Simulation summary

| compound | space group | theory | remark | highest phonon wavenumber at q = 0 (without LO–TO splitting) [cm⁻¹] |
|---|---|---|---|---|
| NaTlF4 | R-3m | DFT (PBE) | without LO-TO splitting | 415 |